First-principles data

When the gas-phase reaction Ru(EtCp)(dmpd) + SiH(NH2)3 → RuH(EtCp) + Si(NH2)3(CH(C(CH2)(CH3))2) (second reactant: a molecular model of a hydride on nitride; surface modeled: silicon nitride; dmpd: 2,4-dimethylpentadienyl) is calculated with ωB97X-D3(BJ), the singlet-path TS entropy at 298 K and 1 bar with respect to infinitely separated reactants is -193.3 J/(mol K) and the zero-point contribution to the transition-state enthalpy relative to the separated reactants, singlet path is -0.9 kJ mol⁻¹. When the ligand exchange Ir(acac)(COD) + BCl3 → Ir(COD)Cl + BCl2OC(CH3)(CHC(CH3)(O)) in the gas phase (acac: acetylacetonate, cod: 1,5-cyclooctadiene) is calculated with ωB97X-D3(BJ), the TS entropy at 298 K and 1 bar relative to separated reactants (singlet pathway, step 1 of 2) is -174.1 J/(mol K) and the change in zero-point energy from the free reactants to the transition state of step 1 of 2 on the singlet surface is 0.3 kJ mol⁻¹.